Simulation summary

When Ir4PdGa5 (P4/mmm, no. 123) is calculated with r2SCAN, the Drude plasma energy ħΩ_p is 5.38 eV, the root-mean-square Fermi velocity is 8.47 ×10⁵ m/s, the bulk resistivity × electron mean free path is 15.3 ×10⁻¹⁶ Ω m², the lowest free-carrier plasma energy is 5.04 eV, the Drude plasma energy (maximum over directions) is 5.99 eV and the ρλ along the most favorable axis is 12.4 ×10⁻¹⁶ Ω m².